DFT results

crystal & symmetry & theory & net spin moment [μ_B/atom] \\
\hline
TiVF6 & I4/mmm & PBEsol+U & 0.00 \\